- Tl5InS4 in C2/m, No. 12, sheet, 2 ML: HSE06 theoretical VBM–CBM gap 1.18 eV